Calculated properties

α-cristobalite SiO2(101) surface with 4.9 single silanol groups/nm², reaction Zn-O-H* + SiH3(NiPr2) → Zn-O-SiH3* + HNiPr2 (next cycle's ligand exchange; following O-H* + ZnMe2 → O-ZnMe* + CH4 and then O-ZnMe* + H2O → O-Zn(OH)* + CH4; the grafted Zn is bonded to one O and one OH of the surface), computational cell spanning 1.63 nm^2 | r2SCAN+rVV10 (remark: the reference surface relaxed to a lower form) | new Si-O bond length in the product: 1.69 Å